| compound | system | theory | remark | result |
|---|---|---|---|---|
| slab model of the orthorhombic Pca21 Hf0.5Zr0.5O2 (101) surface (free-standing, 12 cation layers) | Ps along c, interleaved Hf and Zr atomic layers, nothing adsorbed | r²SCAN+rVV10 | the same calculation in HSE06 missed its lab check; it may have no barrier to the lower form; only metastable; the k-mesh can miss a band edge | bulk-based ionization potential (IP) of the positive polar face 4.99 eV; IP (bulk VBM, P⁻ surface) 8.34 eV |
| a free-standing (010) film of 6 cation layers cut from monoclinic (P21/c) ZrO2 | with 1 × (3 O replaced by 2 N) on each face per 27 Å² cell | HSE06 on r²SCAN+rVV10 geometries | not checked against measurements; the k-mesh can miss a band edge | two-surface average ionization energy (IE) 7.79 eV; electron affinity averaged over both surfaces 4.02 eV; calculated energy gap (counting any surface states) 3.77 eV |
| slab model of the orthorhombic Pca21 HfO2 (001) surface (free-standing, 6 cation layers) | polar c axis, +3% in-plane biaxial strain, 1 OH⁻ on the P+ face and 1 H⁺ on the P− face per 28 Å² | HSE06 on r²SCAN+rVV10 geometries | this method missed its lab check; sensitive to the arrangement of H; the k-mesh can miss a band edge | bulk-based ionization potential (IP) of the positive polar face 7.64 eV; IP (bulk VBM, P⁻ surface) 7.03 eV |